When rhombohedral Ra2PCl [R-3m] is calculated with r2SCAN+rVV10, the average Bader volume per Ra atom is 34.9 Å³, the average Bader volume per P atom is 44.9 Å³ and the average Bader volume per Cl atom is 37.7 Å³.
When orthorhombic CaCrO4 (calcium chromate) [Cmcm] is calculated with DFT (r2SCAN), the average Bader volume per Ca atom is 11.9 Å³, the average Bader volume per Cr atom is 6.9 Å³ and the average Bader volume per O atom is 15.8 Å³.